Computed values

| Compound | Space group | Method | Result |
|---|---|---|---|
| monoclinic K2PbZrTe4 | P2/m | r2SCAN+rVV10 | electrons per atom (filled shells, Te 5s) 1.8; band centre from the valence band top (filled shells, Te 5s) -10.74 eV; electrons per atom (filled shells, Te 5p) 4.7; band centre from the valence band top (filled shells, Te 5p) -2.19 eV |
| tetragonal CsMg4SbP2 | P4/mmm | HSE06 | theoretical least direct gap 1.67 eV; theoretical band gap with spin-orbit coupling 1.49 eV; theoretical least direct gap with spin-orbit coupling 1.54 eV |
| monoclinic Ir4Si5 | P2_1/m | r2SCAN | mean Bader charge (Ir) -1.67 e; mean Bader charge (Si) 1.33 e |
| CuCdCr4Se8 | F-43m | r2SCAN | magnetisation 0.44 T; spin polarisation at Fermi level 65 % |
| Cr4GaAlC2 | P-6m2 | r2SCAN | resistivity times mean free path along worst axis 39.6 ×10⁻¹⁶ Ω m² |
| hexagonal Ba2Rh12Si7 | P-6 | r2SCAN | mean Bader charge (Ba) 1.19 e; mean Bader charge (Rh) -0.65 e; mean Bader charge (Si) 0.78 e |
| rhombohedral BaCuZn2 | R-3m | r2SCAN | interband ε2 (3 eV) 5.0; interband ε2 (5 eV) 4.0 |
| rhombohedral Sr2HgI4 | R-3m | r2SCAN+rVV10 | field gradient Vzz (Sr) 0.86 ×10²¹ V/m²; field gradient's asymmetry (Sr) 0.00; quadrupole coupling size (Sr) 6.34 MHz; highest NQR line (Sr) 1.06 MHz |